Within r2SCAN+rVV10, the tetragonal ZnGeAs<sub>2</sub>(110)/tetragonal AlInP<sub>2</sub>(112) [zincblende (110)] interface, lattice match 2 is found to have a work of separation of 1.78 J/m², a shortest distance across of 2.33 Å and an interface dipole of 0.14 eV. the fcc Cu(110)/trigonal Te(10-10) interface was studied in r2SCAN+rVV10 (remark: this method failed a lab check: work of separation), where its work of separation equals 1.82 J/m². Within r2SCAN+rVV10, Cu(111) bonded to molybdenum disilicide-type MoSi<sub>2</sub>(110) is found to have a work of separation of 3.23 J/m², a work of adhesion (at most twice the metal's surface energy) of 3.23 J/m², a contact angle of 42 degrees and a spacing of 2.06 Å. the L12 VRh<sub>3</sub>(110)/cubic GaP(110) interface was studied in r2SCAN+rVV10 (remark: this method failed a lab check: work of separation), where its work of separation equals 3.66 J/m². Fm-3m YH2(111) on P42/mnm FeF2(110) was studied in r2SCAN+rVV10 (remark: this method failed a lab check: work of separation), where its work of separation equals 1.68 J/m². the orthorhombic V<sub>2</sub>MoO<sub>8</sub>(010)/hexagonal SrCuAs(10-10) interface was studied in r2SCAN+rVV10, where its work of separation equals 1.38 J/m², its shortest distance across equals 1.88 Å and its interface dipole equals 2.73 eV. Fm-3m ZrN(100) on P6/mmm TaB2(10-12) was studied in r2SCAN+rVV10, where its work of separation equals 3.97 J/m², its shortest distance across equals 2.22 Å and its contact potential equals -2.01 eV. I-42d ZnSiAs2(110) on F-43m ZnSe(110) was studied in r2SCAN+rVV10, where its work of separation equals 1.32 J/m², its shortest distance across equals 2.39 Å and its interface dipole equals 0.13 eV. Within r2SCAN+rVV10, the orthorhombic MgB<sub>4</sub>(001)/orthorhombic BaCO<sub>3</sub>(100) interface is found to have a work of separation of 1.61 J/m², a shortest distance across of 1.42 Å and an interface dipole of 1.11 eV. Within r2SCAN+rVV10, the monoclinic Nb<sub>2</sub>Se<sub>3</sub>(10-1)/orthorhombic GeAsSe(001) interface (remark: this method failed a lab check: work of separation) is found to have a work of separation of 0.28 J/m². Within r2SCAN+rVV10, W(110) bonded to Ti-terminated 312 MAX-type Ti<sub>3</sub>AlC<sub>2</sub>(0001) is found to have a work of separation of 5.12 J/m², a work of adhesion (at most twice the metal's surface energy) of 5.12 J/m², a contact angle of 72 degrees and a spacing of 2.46 Å. Pd(111) on Ta-ended TaN(0001) (tungsten carbide structure) was studied in r2SCAN+rVV10 (remark: this method failed its lab check), where its work of separation equals 5.76 J/m², its work of adhesion (at most twice the metal's surface energy) equals 3.78 J/m² and its contact angle equals 0 degrees. Within r2SCAN+rVV10, the cubic TiC(100)/hexagonal Ba<sub>4</sub>Ta<sub>2</sub>O<sub>9</sub>(0001) interface (remark: this method failed a lab check: work of separation) is found to have a work of separation of 0.26 J/m². the oP<sub>10</sub>-CrB<sub>4</sub>(100)/hexagonal Sc<sub>5</sub>Si<sub>3</sub>(10-10) interface was studied in r2SCAN+rVV10, where its work of separation equals 4.96 J/m², its shortest distance across equals 2.35 Å and its contact potential equals 0.57 eV. Within r2SCAN+rVV10, Mg(0001) bonded to FeB-type TiB(210) is found to have a work of separation of 2.08 J/m², a work of adhesion (at most twice the metal's surface energy) of 1.33 J/m², a contact angle of 0 degrees and a spacing of 1.91 Å. Within r2SCAN+rVV10, the cubic ZrRh<sub>3</sub>(100)/hexagonal C(0001) interface is found to have a work of separation of 1.23 J/m², a shortest distance across of 2.21 Å and a contact potential of 0.26 eV. Within r2SCAN+rVV10, the monoclinic LuNbO<sub>4</sub>(22-1)/rhombohedral Ca<sub>2</sub>PI(0001) interface is found to have a work of separation of 0.62 J/m², a shortest distance across of 2.44 Å and an interface dipole of 0.04 eV. the tetragonal PdHg(110)/tetragonal NbTe<sub>4</sub>(100) interface was studied in r2SCAN+rVV10, where its work of separation equals 1.00 J/m², its shortest distance across equals 2.70 Å and its contact potential equals -0.42 eV. Within r2SCAN+rVV10, Pnma PtSi(101) on I-42d AgGaS2(110) (remark: this method failed a lab check: work of separation) is found to have a work of separation of 1.33 J/m². Ba(110) bonded to X2 oxyorthosilicate-type Y<sub>2</sub>SiO<sub>5</sub>(001) was studied in r2SCAN+rVV10 (remark: this method failed its lab check), where its work of separation equals 0.94 J/m², its work of adhesion (at most twice the metal's surface energy) equals 0.80 J/m² and its contact angle equals 0 degrees. P42/nmc HfO2(001) on P63mc CdSe(10-10) was studied in r2SCAN+rVV10, where its work of separation equals 0.50 J/m², its shortest distance across equals 2.29 Å and its interface dipole equals 0.08 eV. Within r2SCAN+rVV10, the tetragonal Ta<sub>4</sub>N<sub>5</sub>(100)/tetragonal InGaSb<sub>2</sub>(001) [zincblende (100)] interface (remark: this method failed a lab check: work of separation) is found to have a work of separation of 1.66 J/m². Pt(001) on LaAlO3(11−20) (rhombohedral perovskite structure) was studied in r2SCAN+rVV10 (remark: this method failed a lab check: a work of adhesion's change between two substrates), where its work of separation equals 1.44 J/m², its work of adhesion (at most twice the metal's surface energy) equals 1.44 J/m² and its contact angle equals 115 degrees. the orthorhombic Cr<sub>3</sub>C<sub>2</sub>(001)/cubic LaP(100) interface was studied in r2SCAN+rVV10 (remark: this method failed a lab check: work of separation), where its work of separation equals 2.47 J/m². Within r2SCAN+rVV10, the cubic NbC(100)/tetragonal MgF<sub>2</sub>(100) interface (remark: this method failed a lab check: work of separation) is found to have a work of separation of 0.41 J/m². I-42d MgGeAs2(001) on R3c Ag3AsS3(11-20) was studied in r2SCAN+rVV10, where its work of separation equals 1.02 J/m², its shortest distance across equals 2.44 Å and its interface dipole equals -0.10 eV. Within r2SCAN+rVV10, Cmcm YGe(010) on P21 Te2O5(001) (remark: this method failed a lab check: work of separation) is found to have a work of separation of 2.61 J/m². the chalcopyrite ZnSnSb<sub>2</sub>(110)/cubic InAs(110) interface was studied in r2SCAN+rVV10, where its work of separation equals 1.33 J/m², its shortest distance across equals 2.41 Å and its interface dipole equals 0.00 eV. Within r2SCAN+rVV10, the orthorhombic Sb<sub>2</sub>Se<sub>3</sub>(100)/cubic Mg<sub>2</sub>Ge(111) interface is found to have a work of separation of 0.43 J/m², a shortest distance across of 2.59 Å and an interface dipole of 1.13 eV. Within r2SCAN+rVV10, R-3m Ba3P2O8(01-15) on Pnma BaH2(011) is found to have a work of separation of 0.87 J/m², a shortest distance across of 2.56 Å and an interface dipole of -0.18 eV. Pnma SrZnO2(100) on F-43m AlAs(110) was studied in r2SCAN+rVV10, where its work of separation equals 1.01 J/m², its shortest distance across equals 1.68 Å and its interface dipole equals -1.00 eV. Cr(110) on V2C(110) (ζ-Fe2N structure) was studied in r2SCAN+rVV10, where its work of separation equals 3.90 J/m², its work of adhesion (at most twice the metal's surface energy) equals 3.90 J/m², its contact angle equals 76 degrees and its spacing equals 1.75 Å.